DFT results

| Crystal | Symmetry | Case | Functional | Remark | Result |
|---|---|---|---|---|---|
| amorphous In-Ga-O with In:Ga = 1:5 | - | Ga atom (bonded to 5 O; 3.90 Å from the defect) at interstitial H (charge -1; as H on metal; nearest metals Ga at 1.5 Å, Ga at 2.2 Å, Ga at 2.6 Å, Ga at 3.2 Å and Ga at 3.3 Å) | LAK on r2SCAN geometries | such values missed their lab check; a learned potential made the glass; usually not the lowest form at this charge | quadrupole coupling C_Q of ⁷¹Ga 15.2 MHz |
| monoclinic HfO2 | P2_1/c, no. 14 | Mg–vacancy complex (Mg_Hf–v_O), 3-fold Hf-coordinated O site, mean distance 2.08 Å, total magnetic moment 0 μB for q = +2 and 1 μB for q = +1 | DD-r2SCAN | one charge is never the lowest (negative U); such values missed their lab check | relaxation energy (charge +1, from the geometry of charge +2) 4.26 eV |
| reaction Hf(N(CH3)2)2(NH3)(Cp)* → Hf(N(CH3)2)(NH3)(Cp)* + N(CH3)2* on Hf/N-terminated HfN(100) | - | - | RPBE//rev-vdW-DF2 | the barrier may be too low, as DFT didn't follow the whole path | activation barrier from the adsorbed reactant 0.70 eV |
| AlRh | Pm-3m, no. 221 | vacancy-mediated migration of Cd, Al sublattice, paired with V_Al, rich limits at the elemental references or the onset of spontaneous vacancy formation, other compounds not considered | optB86b-vdW on r2SCAN geometries | the same calculation in r2SCAN missed its lab check; diffusion in real samples may be far faster | activation energy of diffusion with equilibrium vacancies (Rh-rich) 2.10 eV; activation energy of diffusion with equilibrium vacancies (Al-rich) 3.83 eV |
| gaseous GaMe2(PH3)⁻ | - | singlet, in loosely held pieces, anion of: dimethyl(phosphine)gallium | ωB97X-D3(BJ) | - | shortest Ga-C distance 2.087 Å; Ga-P distance 4.579 Å |
| W | Im-3m, no. 229 | suspended (110)-oriented film, 4.94 nm in thickness,, 22 atomic layers thick, [1-1-1] transport direction, T = 300 K | PBEsol on rescaled r2SCAN geometries | not checked against measurements | ballistic conductance per width (Fermi level shifted by -0.2 eV) 56.9 G₀/nm; ballistic conductance per width (Fermi level shifted by -0.1 eV) 58.4 G₀/nm; ballistic conductance per width (Fermi level shifted by +0.1 eV) 67.9 G₀/nm; ballistic conductance per width (Fermi level shifted by +0.2 eV) 74.2 G₀/nm |
| hydroxylated α-Al2O3(0001), with 15.3 bridging OH per nm², then modified (OH replaced by Br: 0.7 per nm²) | - | recoil ejection of Br from the surface, kick along the outward normal to the Br atom, which has 1 Br-Al bond to the surface and is outermost, 1.37 nm² cell at 0 K, one trajectory after a recoil of 5.596 eV | r2SCAN molecular dynamics | - | greatest force pulling the Br back 0.93 eV/Å; rise of the Br at the greatest force 1.53 Å; angle of its flight from the normal (as the Br comes clear) 2 degrees; kinetic energy of its lateral motion (as the Br comes clear) 0.00 eV; kinetic energy of the slab (as the Br comes clear) 0.12 eV; largest displacement in the slab (as the Br comes clear) 0.39 Å |
| amorphous SiO2 with 4.1 OH per nm² | - | band of the Si-C stretch of CH2 bonded to C and Si (mixed with the skeletal bend at Si bonded to C, two Cl and O; one mode per cell) at the reacting site before the step O-H* + O-Si(nPr)Cl2* → (O)2Si(nPr)Cl* + HCl (earlier: Si(nPr)Cl3 binds at O-H and loses Cl as HCl), 1.5 nm² cell | PBEsol | such values missed their lab check in r2SCAN+rVV10; one small patch, and a learned potential made the glass | harmonic wavenumber 757 cm-1 |